Simulation summary

We ran LAK ΔSCF on r2SCAN geometries on an O atom (of a hydroxyl; neighbours Zn at 2.10 Å (which has 5 O), In at 2.30 Å (5 O), In at 2.47 Å (6 O), In at 2.58 Å (6 O); H at 0.975 Å; 0.97 Å from the defect) at interstitial H (charge -1; as a hydroxyl; nearest metals Zn at 2.3 Å, Ga at 2.5 Å, In at 2.7 Å, In at 2.7 Å and In at 2.7 Å) in amorphous In-Ga-Zn oxide (In:Ga:Zn = 3:2:1) (remark: a learned potential made the glass; it may ionize in a larger cell; metals trap two of the electrons, and in HSE06 such forms are almost never as stable as charge +1; includes a lasting rearrangement of the glass; without the cell's charged background, about 0.2 eV higher per unit of positive charge) and found that its O 1s XPS binding energy shift vs. the mean over O atoms in the defect-free film is 0.54 eV.
When an O atom (in CO; bonded to C) of reacted COS (split into CO (on Ir) and S (on Ir)) on Ir(111)-(2×2) with 0.25 ML of O in fcc sites (coverage 0.98 per nm²) is calculated with PBEsol ΔSCF on r2SCAN+rVV10 geometries (remark: not checked against measurements; other products may be lower), the O 1s CLS vs. C-bonded O in gas-phase COS (WF of the adsorbate-free surface added) is -2.48 eV.
We ran r2SCAN ΔSCF on HSE06 geometries on an O atom (bonded to 1 H at 1.03 Å and 2 Si at 1.74 to 1.82 Å; 2.8 Å from the defect's centre; 1.0 Å into the amorphous SiO2 from the interface at the Si face (0001) of 4H-SiC) at interstitial H (charge +1; 3.8 Å into the amorphous SiO2 from the interface at the Si face (0001) of 4H-SiC) in a stack of 4H-SiC slab with SiO₂-covered polar surfaces (remark: atoms' shifts narrowly missed their lab check; one small model of the interface; a bond of the stack has broken) and found that its XPS binding-energy shift of O 1s from the same atom's defect-free value is 2.55 eV.
When Ag on Zn's site in wurtzite ZnO (P63mc) (charge -1, atom: O with 3 Zn at 1.91 to 1.92 Å and 1 Ag at 2.30 Å, 2.3 Å from the defect) is calculated with PBEsol ΔSCF on r2SCAN geometries (remark: such values missed their lab check), the O 1s core-level shift (CLS) referenced to the ideal bulk crystal is -1.00 eV.
When an O atom (bonded to 1 Si at 1.63 Å, 1 Al at 2.03 Å and 1 Ga at 2.03 Å; bonded to the added Si; 0.9 Å into the amorphous InGaZnO4 from the interface) at Si on Ga's site with added H (charge +2; 2.2 Å into the amorphous InGaZnO4 from the interface) in a stack of non-crystalline Al₂O₃ layer over a non-crystalline InGaZnO₄ underlayer is calculated with r2SCAN ΔSCF on HSE06 geometries (remark: atoms' shifts narrowly missed their lab check; one small model of the interface; includes a wider rearrangement of the stack), the core-level shift (CLS) of O 1s from its mean binding energy inside the pristine (defect-free) amorphous InGaZnO₄ is 1.39 eV.
We ran PBEsol ΔSCF on r2SCAN geometries on Hᵢ in tetragonal germanium dioxide (charge +1, atom: O with 1 H at 0.99 Å and 3 Ge at 2.01 to 2.06 Å, 1.0 Å from the defect) (remark: such values missed their lab check) and found that its O 1s core-level shift (CLS) referenced to the ideal bulk crystal is 2.11 eV.
We ran r2SCAN ΔSCF on r2SCAN+rVV10 geometries on an O atom (in C6H15O3Si; bonded to C and Si; accepting an H bond from N; one of 3 alike) of the adsorbed product of the step N-H* + Si(OEt)4 → N-Si(OEt)3* + EtOH on Si₃N₄(0001) (β phase, NH₂: 6.0 nm⁻², NH: 6.0 nm⁻²) (coverage 0.67 per nm²) (remark: not checked against measurements; the product may have lower forms) and found that its O 1s core-level shift relative to O bonded to C and Si in gas-phase TEOS is -1.21 eV, its initial-state part of the O 1s shift (relative to O bonded to C and Si in gaseous Si(OEt)4) is -0.26 eV and its final-state (screening) part of the O 1s shift (relative to O bonded to C and Si in gaseous Si(OEt)4) is -0.95 eV.
When a hydroxyl's O at an O vacancy holding two H (charge +2) in a-Ga₂O₃ is calculated with HSE06 ΔSCF on r2SCAN geometries (remark: a learned potential made the glass; without the cell's charged background, about 0.2 eV higher per unit of positive charge), the mean O 1s core-level binding-energy shift over 4 sites (relative to the O mean in the defect-free film) is 1.30 eV, the O 1s chemical shift with respect to the average O 1s binding energy in the defect-free film, lowest of 4 sites is 1.10 eV and the maximum ΔE_B(O 1s) over 4 sites, referenced to the mean for O in the defect-free film is 1.62 eV.
When an O atom (bonded to 2 Al at 1.71 to 1.73 Å and 1 In at 2.24 Å; 0.6 Å into the amorphous In3GaZn2O8 from the interface) in a stack of non-crystalline Al₂O₃ layer over a non-crystalline In₃GaZn₂O₈ underlayer is calculated with PBEsol ΔSCF on HSE06 geometries (remark: atoms' shifts narrowly missed their lab check; one small model of the interface), the O 1s binding energy shift relative to the average inside the amorphous In₃GaZn₂O₈ is 0.19 eV, the O 1s BE shift due to initial-state effects, relative to the average BE inside the a-In₃GaZn₂O₈ layer is -0.86 eV and the final-state screening component of the O 1s XPS shift from the mean line in the bulk-like region of the amorphous In₃GaZn₂O₈ is 1.05 eV.
When an O atom (bonded to 2 Al at 1.70 to 1.73 Å with an angle of 130°; 1.9 Å into the amorphous Al2O3 from the interface) in a stack of monolayer MoS₂ capped with amorphous Al₂O₃ is calculated with r2SCAN ΔSCF on HSE06+D3(BJ) geometries (remark: atoms' shifts narrowly missed their lab check; one small model of the interface), the O 1s binding energy shift relative to the average inside the amorphous Al₂O₃ is -1.17 eV.
We ran HSE06 ΔSCF on r2SCAN geometries on Ge(Hf) in HZO (HfZrO₄) (Pc) (polar orthorhombic phase, Hf and Zr in alternate (001) planes, charge -2, atom: O with 1 Ge at 1.96 Å, 1 Hf at 2.08 Å and 1 Zr at 2.11 Å, 2.0 Å from the defect) (remark: such values missed their lab check) and found that its O 1s binding energy shift with respect to the corresponding site in the pristine bulk is -0.50 eV and its O 1s core-level shift with respect to the site-averaged pristine bulk value is -0.74 eV.
When Sn(Al) in corundum (alumina) (charge -1, atom: O with 3 Al at 1.79 to 1.89 Å, 1 Sn at 2.16 Å and 1 O at 2.29 Å, 2.2 Å from the defect) is calculated with r2SCAN ΔSCF (remark: such values missed their lab check), the O 1s core-level shift (CLS) referenced to the ideal bulk crystal is -1.44 eV, the O 1s initial-state CLS vs. defect-free bulk is -1.12 eV and the final-state contribution to the O 1s core-level shift relative to the perfect crystal is -0.32 eV.
We ran PBEsol ΔSCF on r2SCAN+rVV10 geometries on an O atom (bonded to H and C; accepting an H bond from O, donating an H bond to O) of intact adsorbed hexafluoroacetylacetone (enol) on O-terminated TiN(111) (1 ML of O on the sites of the next N layer, with H on one third of the O atoms) (coverage 1.08 per nm²) (remark: not checked against measurements; an idealized termination; a bond of the surface opens) and found that its core-level O 1s binding-energy shift (relative to O bonded to H and C in gaseous Hhfac, after adding the adsorbate-free surface's work function) is -3.34 eV.
When an O atom (of a hydroxyl; neighbours Zn at 1.97 Å (which has 4 O), Zn at 2.18 Å (4 O), In at 2.20 Å (6 O); H at 0.974 Å; 0.97 Å from the defect) at interstitial H (charge -1; as a hydroxyl; nearest metals Zn at 2.5 Å, Zn at 2.6 Å, In at 2.7 Å, Ga at 3.0 Å and Zn at 3.0 Å) in amorphous In-Ga-Zn oxide (In:Ga:Zn = 1:3:6) is calculated with r2SCAN ΔSCF (remark: a learned potential made the glass; it may ionize in a larger cell; metals trap two of the electrons, and in HSE06 such forms are almost never as stable as charge +1; includes a lasting rearrangement of the glass; without the cell's charged background, about 0.2 eV higher per unit of positive charge), the O 1s XPS binding energy shift vs. the mean over O atoms in the defect-free film is 1.23 eV.
When the O atom (of those within 4 Å) whose 1s level changes most at an O vacancy holding one H (charge +1) in a-InGaZnO₄ (low density, 4.75 g/cc) is calculated with r2SCAN ΔSCF (remark: not checked against measurements; a learned potential made the glass; without the cell's charged background, about 0.2 eV higher per unit of positive charge; some sites include a lasting rearrangement of the glass), the mean O 1s binding energy of the 4 sites bound to 1 In, 1 Ga and 1 Zn minus that of all O atoms in the defect-free film is 0.04 eV and the O 1s core-level binding energy shift relative to the O average in the defect-free film, averaged over the 3 sites bonded to 1 In and 3 Zn is 0.12 eV.
When an O atom (neighbours Ga at 1.89 Å (which has 4 O), Zn at 2.03 Å (4 O), Ga at 2.15 Å (5 O), In at 2.17 Å (5 O)) in amorphous In-Ga-Zn oxide (In:Ga:Zn = 1:1:4) (defect-free, quenched sample 3) is calculated with r2SCAN ΔSCF (remark: not checked against measurements; a learned potential made the glass), the O 1s XPS binding energy shift vs. the mean over O atoms in the defect-free film is 0.18 eV.